* MoRuNi, (010) film, about 8 Å thick (on the ordered crystal's own axes), with Cu for the outermost Ni: HSE06 work function 4.71 eV
* TiNiP (Pnma), (001) facet, 13.7 Å film: r2SCAN work function 3.80 eV
* Sn5S6 (C2/m), (010) surface, 16.9 Å film: PBEsol work function 4.81 eV
* BaAl$_2$Si$_2$ (I4/mmm), (101) facet, 12.0 Å film: SOGGA work function 4.19 eV
* MgY3Ir2RhZn2 (Amm2), (010) surface, 18.5 Å film: r2SCAN work function 2.90 eV
* NiAl$_2$ (C2/m), (100) facet, 19.3 Å film: LDA work function 4.48 eV
* PdNi$_3$ (P4/mmm), (110) facet, 5.5 Å film: mBEEF work function 4.85 eV
* Ag4Cu (P4/mmm), (110) surface, 6.1 Å film: LDA work function 4.82 eV